We ran transition-state theory on r2SCAN+rVV10 on the ligand transfer F* + SnCl4 → Cl* + SnFCl3, which hands Cl to a top Al atom (originally bonded to 3 O and 3 F) on fluorinated alpha-Al₂O₃(0001), 15.3 F/nm² (1.37 nm² surface cell) (remark: this method missed its lab check on barriers; a lower path may exist; a surface atom is also pulled from its site; the products lie above the transition state) and found that its log10 of the rate per empty site in s⁻¹ for gas-phase reactant at 1 Torr crossing the barrier at 150 °C is -26.9, its log10 of the rate per empty site in s⁻¹ for gas-phase reactant at 1 Torr crossing the barrier at 250 °C is -21.4, its log10 of the rate per empty site in s⁻¹ for gas-phase reactant at 1 Torr crossing the barrier at 350 °C is -17.6, its log10 of the first-order rate constant in s⁻¹ for reaction of the adsorbed reactant at 150 °C is -19.2, its log10 of the first-order rate constant in s⁻¹ for reaction of the adsorbed reactant at 250 °C is -13.0 and its log10 of the first-order rate constant in s⁻¹ for reaction of the adsorbed reactant at 350 °C is -8.9.

We ran transition-state theory on r2SCAN+rVV10 on the etch step *Si + *NH2 + HBr(g) → *Si-Br + NH3(g) (HBr turning NH2 into NH3; once the site has reacted with 2 HBr) on bare β-Si3N4(0001) (1.50 nm² cell) (remark: not checked against measurements; the products lie above the transition state; the surface is metastable, as it has a lower form) and found that its log10 reaction rate (s⁻¹ per free site, from gas, 1 Torr, 250 °C) is 4.3, its log10 reaction rate (s⁻¹ per free site, from gas, 1 Torr, 600 °C) is 3.8, its base-10 logarithm of the first-order rate constant in s⁻¹ for reaction of the adsorbed reactant at 25 °C is 2.1, its base-10 logarithm of the first-order rate constant in s⁻¹ for reaction of the adsorbed reactant at 250 °C is 6.8 and its base-10 logarithm of the first-order rate constant in s⁻¹ for reaction of the adsorbed reactant at 600 °C is 9.3.

When the etch step (*Ge)2(*GeBr)GeBr + HF(g) → (*Ge)2(*GeBr)GeF + HBr(g) (HF replacing Br) on Ge(100)-(2×1):Br with one Br per dimer atom (1.28 nm² surface cell) is calculated with transition-state theory on HSE06-D3(BJ)//r2SCAN+rVV10 with a ωB97M-V cluster correction (remark: r2SCAN+rVV10 missed its lab check on barriers), the log10 reaction rate (s⁻¹ per free site, from gas, 1 Torr, 25 °C) is -15.1, the log10 reaction rate (s⁻¹ per free site, from gas, 1 Torr, 250 °C) is -7.3, the log10 reaction rate (s⁻¹ per free site, from gas, 1 Torr, 600 °C) is -3.1, the base-10 logarithm of the first-order rate constant in s⁻¹ for reaction of the adsorbed reactant at 25 °C is -8.4 and the base-10 logarithm of the first-order rate constant in s⁻¹ for reaction of the adsorbed reactant at 250 °C is 0.7.

We ran transition-state theory on rev-vdW-DF2//r2SCAN+rVV10 on the etch step (*O)2SiF2 + CF3(g) → (*O)SiF2(CF3) + *O• (CF3• breaking the Si-O back bond, from the Si side) on α-quartz SiO2(0001) with 9.7 F per nm² (1.44 nm² cell) (remark: r2SCAN+rVV10 missed its lab check on barriers; semilocal DFT tends to lower or remove radicals' barriers) and found that its log10 of the rate per empty site in s⁻¹ for gas-phase reactant at 1 Torr crossing the barrier at 25 °C is -40.5, its log10 of the rate per empty site in s⁻¹ for gas-phase reactant at 1 Torr crossing the barrier at 250 °C is -22.5, its log10 of the rate per empty site in s⁻¹ for gas-phase reactant at 1 Torr crossing the barrier at 600 °C is -12.7 and its log10 of the first-order rate constant in s⁻¹ for reaction of the adsorbed reactant at 25 °C is -31.6.

When the etch step (*Si)Si(OH)3 + H2O(g) → *SiH + Si(OH)4(g) (H2O breaking the last Si-Si back bond; once the site has reacted with 2 H2O) on Si(110), with one H on each top Si atom (1.25 nm² cell) is calculated with transition-state theory on rev-vdW-DF2//r2SCAN+rVV10 (remark: r2SCAN+rVV10 missed its lab check on barriers), the log10 reaction rate (s⁻¹ per free site, from gas, 1 Torr, 25 °C) is -11.3, the log10 reaction rate (s⁻¹ per free site, from gas, 1 Torr, 250 °C) is -5.8, the log10 reaction rate (s⁻¹ per free site, from gas, 1 Torr, 600 °C) is -2.8, the base-10 logarithm of the first-order rate constant in s⁻¹ for reaction of the adsorbed reactant at 25 °C is -7.8, the base-10 logarithm of the first-order rate constant in s⁻¹ for reaction of the adsorbed reactant at 250 °C is 0.5 and the base-10 logarithm of the first-order rate constant in s⁻¹ for reaction of the adsorbed reactant at 600 °C is 4.9.

We ran transition-state theory on r2SCAN+rVV10 on the etch step (*Ge)2(*SiH)Ge• + CH2F2(g) → (*Ge)2(*SiH)GeF + CH2F(g) (the dangling bond taking F from CH2F2) on (2×1) Si₀.₅Ge₀.₅(100) with one hydrogen atom chemisorbed on each atom of the surface dimers (1.22 nm² surface cell) (remark: this method missed its lab check on barriers; one random arrangement of the alloy; semilocal DFT tends to lower or remove radicals' barriers) and found that its log10 reaction rate (s⁻¹ per free site, from gas, 1 Torr, 25 °C) is -13.5, its log10 reaction rate (s⁻¹ per free site, from gas, 1 Torr, 250 °C) is -6.3, its log10 reaction rate (s⁻¹ per free site, from gas, 1 Torr, 600 °C) is -2.1, its base-10 logarithm of the first-order rate constant in s⁻¹ for reaction of the adsorbed reactant at 25 °C is -6.5 and its base-10 logarithm of the first-order rate constant in s⁻¹ for reaction of the adsorbed reactant at 250 °C is 1.9.

When the reaction MeOH → OMe* + H* (dissociative adsorption) on clean (110) surface of InAs (1.57 nm² surface cell) is calculated with transition-state theory on ωB97M-V//r2SCAN+rVV10 (remark: r2SCAN+rVV10 missed its lab check on barriers), the base-10 logarithm of the per-site rate (s⁻¹, per free site) of barrier crossing from the gas at 1 Torr and 200 °C is -5.9, the base-10 logarithm of the per-site rate (s⁻¹, per free site) of barrier crossing from the gas at 1 Torr and 300 °C is -4.5, the base-10 logarithm of the per-site rate (s⁻¹, per free site) of barrier crossing from the gas at 1 Torr and 400 °C is -3.5, the log₁₀ of the first-order rate constant for reaction from the adsorbed state, in s⁻¹, at 100 °C is -8.8, the log₁₀ of the first-order rate constant for reaction from the adsorbed state, in s⁻¹, at 200 °C is -4.4 and the log₁₀ of the first-order rate constant for reaction from the adsorbed state, in s⁻¹, at 300 °C is -1.4.

When the reaction SiH4(g) → SiH3* + H* (dissociative adsorption; SiH3 goes to the As atom and H to the Ga atom) at two top atoms that face each other across a trough (bare Ga and bare As) on clean GaAs (110) (1.35 nm² surface cell) is calculated with transition-state theory on r2SCAN+rVV10 (remark: this method missed its lab check on barriers), the base-10 logarithm of the per-site rate (s⁻¹, per free site) of barrier crossing from the gas at 1 Torr and 400 °C is 0.0, the base-10 logarithm of the per-site rate (s⁻¹, per free site) of barrier crossing from the gas at 1 Torr and 550 °C is 0.4, the base-10 logarithm of the per-site rate (s⁻¹, per free site) of barrier crossing from the gas at 1 Torr and 700 °C is 0.7, the log₁₀ of the first-order rate constant for reaction from the adsorbed state, in s⁻¹, at 400 °C is 7.0, the log₁₀ of the first-order rate constant for reaction from the adsorbed state, in s⁻¹, at 550 °C is 7.7 and the log₁₀ of the first-order rate constant for reaction from the adsorbed state, in s⁻¹, at 700 °C is 8.2.